ZnVMoO4 [C2/c] | r2SCAN+U | energy above the ground-state hull 7 meV atom⁻¹ | ρ_calc 5.79 g/cm³